{"formula": "zinc-blende GaAs", "sg": "F-43m", "case": "Ga_As defect, charge +1, spin 3/2, about Td symmetry, nucleus: As with 4 Ga at 2.45 Å, 6.95 Å from the atom with the most spin, mean of 12 alike", "xc": "PBEsol on HSE06 geometries", "remark": "the ground state is unsure", "⁷⁵As nuclear quadrupole coupling constant [MHz]": 3.73, "N↑ − N↓ in the atom's Voronoi cell [electrons]": 0.005}